DFT results

We ran PBEsol on the (001) surface of GeSb (Fm-3m) (8.6 Å film) and found that its surface energy is 0.4 J/m2.